DFT results

1. tetragonal HfO4W(100) surface (space group P4/nmm, No. 129), thickness t = 5.3 Å: GGA-PBEsol (remark: doubtful: the cells may differ in a second way, such as a distortion that only some of them made, so their differences needn't come from the stated change) work function 3.35 eV
2. hexagonal C2PSeTi4(11-20) surface (space group P-6m2, No. 187), thickness t = 8.0 Å: SOGGA density of states within about 0.2 eV of the Fermi level 0.475 states/eV per atom
3. monoclinic LaNb2O6(110) surface (space group C2/m, No. 12), thickness t = 7.3 Å: r²SCAN ionization energy 4.08 eV
4. tetragonal Fr4Li3NaTe4 (space group I-42m, No. 121): PET-MAD-S 1.6 (machine-learned potential) shear modulus (Hill average) 5.99 GPa, Young's modulus (Hill average) 15.64 GPa, highest zone-centre vibration of the computed cell 282.4 cm⁻¹, energy of mixing from FrNaTe and FrLiTe in the P4/nmm structure 7.556 meV/atom, Poisson's ratio (Hill average) 0.305, longitudinal speed of sound in a polycrystal 2.006 km/s
5. tetragonal PdTi (space group P4/mmm, No. 123): HISS calculated band gap 0.00 eV
6. tetragonal MgNa2Se4Sn(100) surface (space group I-4, No. 82), thickness t = 6.9 Å: DFT-LDA calculated band gap 1.68 eV
7. InSeTl, thin film exposing the (100) face, with a thickness of about 11 Å, orientation given in the ordered crystal's own axes: GGA-PBEsol work function 3.65 eV
8. cubic Fe3Ge (space group Fm-3m, No. 225), Ag-on-Fe substitution (Ag_Fe) (next to 4 Fe and 4 Ge), 16.7% Ag-doped: LDA (VWN) density of states within about 0.4 eV of the Fermi level 0.800 states/eV per atom, spin polarisation near the Fermi level -24.18 %, net spin moment of the cell 9.303 μB, largest spin moment on one atom 2.462 μB
9. rhombohedral BaRhZn2(11-20) surface (space group R3m, No. 160), thickness t = 8.7 Å: r²SCAN density of states within about 0.2 eV of the Fermi level 0.436 states/eV per atom
10. monoclinic AsPd2Te (space group P21/c, No. 14): GGA-PBEsol bulk modulus 102 GPa
11. monoclinic copper(II) hexafluorozirconate (CuZrF6) (space group C2/m, No. 12), (100) face, thickness t = 8.6 Å: r2SCAN+rVV10 (remark: doubtful: it includes the strain energy of another functional's geometry) surface energy 0.77 J/m2
12. monoclinic Ga2NP(010) surface (space group Cm, No. 8), thickness t = 3.5 Å: r2SCAN+rVV10 surface energy 0.63 J/m2
13. tetragonal Fe2MnPt(100) surface (space group I4/mmm, No. 139), thickness t = 3.6 Å: PBEsol+SOC (remark: not the ground state) net magnetic moment 2.48 μB/atom
14. W2FeB2 (space group P4/mbm), Al substituting for B, 1 in 12: HISS density of states within about 0.4 eV of the Fermi level 0.298 states/eV per atom, spin polarisation near the Fermi level 19.86 %, net spin moment of the cell 16.72 μB, largest spin moment on one atom 2.811 μB
15. Al2Se3 (space group P3m1), sheet, 3 layers: rVV10 cleavage energy 0.54 J/m2
16. CoPdTiZr, thin film exposing the (110) face, ~8 Å thick, indexed on the ordered crystal's axes, outermost Co replaced by Fe: optB88-vdW work function 3.68 eV
17. trigonal Ag2Cr2Se6Ti(10-10) surface (space group P-31m, No. 162), thickness t = 16.3 Å: HSEsol calculated band gap 0.45 eV
18. L10 AuCu (space group P4/mmm, No. 123), Co-on-Au substitution (Co_Au), sublattice concentration 1/16: BEEF-vdW (remark: doubtful: it includes the strain energy of another functional's geometry) substitution energy 0.91 eV
19. tetragonal Al4Au8Ba3Sn4Sr (space group I4mm, No. 107): GGA-PBEsol volume 23.4 Å³/atom
20. rhombohedral Al4C6HfZr2 (space group R-3m, No. 166): GGA-PBEsol (remark: without LO-TO splitting) highest zone-center phonon frequency 781 cm-1
21. orthorhombic Al2Ti(010) surface (space group Pmmn, No. 59), thickness t = 9.4 Å: BLYP (remark: doubtful: it includes the strain energy of another functional's geometry) surface energy 0.99 J/m2
22. rhombohedral In4Pd3Pt (space group R-3m, No. 166), neutral Pt-site vacancy (V_Pt), 32-atom simulation cell, with respect to the elemental phases: r²SCAN formation energy 1.02 eV
23. monoclinic Cu4K3NaS4 (space group C2/m, No. 12): HSE density 3.432 g/cm³, mean distance to the nearest neighbour 2.600 Å, lattice constant a 19.59 Å, lattice constant b 3.983 Å, lattice constant c 6.914 Å, β of the conventional cell 110.4 °
24. monoclinic Al4Ga3LaO12 (space group Cm, No. 8): r²SCAN hole mass (harmonic mean over directions) 3.201 m_e